At the PBE level, monoclinic aluminium niobate ((100) biaxial strain, ε = +1.5%) (remark: doubtful) shows a conduction-band effective mass of 1.36 mₑ. According to MACE-MPA-0 (machine-learned potential), Y2PbSnO6 (R-3, no. 148) has a polycrystalline shear modulus in the Voigt-Reuss-Hill approximation of 44.41 GPa, an E_Hill of 116.8 GPa, a c11 of 199.2 GPa, a c12 of 106.3 GPa, a c13 of 51.94 GPa and a c33 of 154.3 GPa. According to rev-vdW-DF2, WMoSe2Te2 (P3m1) has a volume per atom of 22.9 Å³/atom. According to HSE06, Pb2SrP2O8 (R-3m) has a theoretical minimum vertical band gap of 5.494 eV.